We ran DFT (r2SCAN) on hydrogen at an interstitial site in cubic scandium sesquioxide (space group Ia-3, #206) (charge -1) (remark: such values missed their lab check, which had only other elements) and found that its initial-state Sc 2p binding-energy shift from the perfect crystal (mean over 3 atoms 2.1 Å from the defect's centre) is -0.19 eV, its initial-state Sc 2p binding-energy shift from the perfect crystal (one atom 2.3 Å from the defect's centre) is -0.08 eV, its initial-state Sc 2p binding-energy shift from the perfect crystal (mean over 2 atoms 3.7 Å from the defect's centre) is -0.25 eV and its initial-state Sc 2p binding-energy shift from the perfect crystal (mean over 3 atoms 4.1 Å from the defect's centre) is -0.36 eV.